First-principles data

Q: What does DFT (PBEsol) give for K2Li2SeTe [P4mm]?
A: The calculated bandgap energy is 2.39 eV.

Q: What does HISS+SOC give for Cd3HgZn2Te6 [P3m1, No. 156] (at 1.5 GPa)?
A: The calculated bandgap energy is 1.20 eV.